DFT results

formula, system, functional, remark, result
an isolated pair of neutral Si and Zr atoms, "lowest electronic state found, head-on collision, by centre-of-mass energy", scalar-relativistic LDA, not checked against measurements, distance of closest approach (at 1000 eV) 0.516 Å; distance of closest approach (at 3000 eV) 0.3424 Å
isolated neutral Rb–Os diatomic system, "lowest electronic state found, head-on collision, by centre-of-mass energy", scalar-relativistic ωB97M-V, not checked against measurements, distance of closest approach (at 300 eV) 0.943 Å; distance of closest approach (at 1000 eV) 0.698 Å; distance of closest approach (at 3000 eV) 0.514 Å
isolated neutral O–La diatomic system, "lowest electronic state found, head-on collision, by centre-of-mass energy", scalar-relativistic LDA, not checked against measurements, distance of closest approach (at 1 eV) 1.306 Å; distance of closest approach (at 3 eV) 1.279 Å; distance of closest approach (at 10 eV) 1.207 Å; distance of closest approach (at 30 eV) 1.087 Å; distance of closest approach (at 100 eV) 0.902 Å; distance of closest approach (at 300 eV) 0.695 Å
isolated neutral F–Mn diatomic system, "lowest electronic state found, head-on collision, by centre-of-mass energy", scalar-relativistic CCSD(T), not checked against measurements, distance of closest approach (at 1 eV) 1.351 Å; distance of closest approach (at 3 eV) 1.297 Å; distance of closest approach (at 10 eV) 1.179 Å; distance of closest approach (at 30 eV) 1.000 Å; distance of closest approach (at 100 eV) 0.755 Å; distance of closest approach (at 300 eV) 0.564 Å
isolated neutral Mn–Br diatomic system, "lowest electronic state found, head-on collision, by centre-of-mass energy", scalar-relativistic PBE0, not checked against measurements, distance of closest approach (at 1000 eV) 0.560 Å; distance of closest approach (at 3000 eV) 0.3898 Å
isolated neutral K–Hf diatomic system, "lowest electronic state found, head-on collision, by centre-of-mass energy", scalar-relativistic CCSD(T), not checked against measurements, distance of closest approach (at 300 eV) 0.836 Å; distance of closest approach (at 1000 eV) 0.599 Å
isolated neutral F–As diatomic system, "lowest electronic state found, head-on collision, by centre-of-mass energy", scalar-relativistic ωB97M-V, not checked against measurements, distance of closest approach (at 1 eV) 1.332 Å; distance of closest approach (at 3 eV) 1.286 Å; distance of closest approach (at 10 eV) 1.182 Å; distance of closest approach (at 30 eV) 1.036 Å; distance of closest approach (at 100 eV) 0.837 Å; distance of closest approach (at 300 eV) 0.627 Å
an isolated pair of neutral Si and Rh atoms, "lowest electronic state found, head-on collision, by centre-of-mass energy", scalar-relativistic MP2, not checked against measurements, distance of closest approach (at 1000 eV) 0.528 Å; distance of closest approach (at 3000 eV) 0.3581 Å
isolated neutral W–Pt diatomic system, "lowest electronic state found, head-on collision, by centre-of-mass energy", scalar-relativistic r²SCAN, "not checked against measurements; lacks spin-orbit coupling, which matters here", distance of closest approach (at 1 eV) 1.801 Å; distance of closest approach (at 3 eV) 1.745 Å; distance of closest approach (at 10 eV) 1.622 Å; distance of closest approach (at 30 eV) 1.450 Å; distance of closest approach (at 100 eV) 1.219 Å
isolated neutral Sn–Te diatomic system, "lowest electronic state found, head-on collision, by centre-of-mass energy", scalar-relativistic r²SCAN, not checked against measurements, distance of closest approach (at 1 eV) 1.977 Å; distance of closest approach (at 3 eV) 1.909 Å; distance of closest approach (at 10 eV) 1.755 Å; distance of closest approach (at 30 eV) 1.534 Å; distance of closest approach (at 100 eV) 1.250 Å; distance of closest approach (at 300 eV) 1.001 Å
an isolated pair of neutral Cl and Pb atoms, "lowest electronic state found, head-on collision, by centre-of-mass energy", scalar-relativistic r²SCAN, "not checked against measurements; lacks spin-orbit coupling, which matters here", distance of closest approach (at 1 eV) 1.862 Å; distance of closest approach (at 3 eV) 1.791 Å; distance of closest approach (at 10 eV) 1.634 Å; distance of closest approach (at 30 eV) 1.416 Å; distance of closest approach (at 100 eV) 1.125 Å
isolated neutral As–Ir diatomic system, "lowest electronic state found, head-on collision, by centre-of-mass energy", scalar-relativistic ωB97M-V, not checked against measurements, distance of closest approach (at 1000 eV) 0.676 Å; distance of closest approach (at 3000 eV) 0.501 Å